ordered Hf0.5Zr0.5O2 in Pc, no. 7, La on the Hf site (La(Hf)), polar orthorhombic phase, Hf and Zr in alternate (001) planes, charge 0, spin 1/2, about C1 symmetry, nucleus: Zr with 7 O at 2.03 to 2.27 Å, 2.27 Å from the atom with the most spin
functional: DD-PBE0 on HSE06 geometries
remark: a lower, rearranged state exists; the defect's images may have set the spin's place; the isotropic part lacks core polarization
Zr-91 spin-dipolar hyperfine constant A_dip (A∥ = A_iso + 2A_dip): -0.59 MHz

monoclinic ZrO2, vacant Zr site (Vac(Zr)), charge -3, spin 1/2, about C1 symmetry, nucleus: Zr with 7 O at 2.07 to 2.25 Å, 3.2 Å from the atom with the most spin
functional: r2SCAN on HSE06 geometries
remark: this charge is never the stable one; the isotropic part lacks core polarization; in a test radical the isotropic part was over 25% off the all-electron value
Zr-91 spin-dipolar hyperfine constant A_dip (A∥ = A_iso + 2A_dip): -0.09 MHz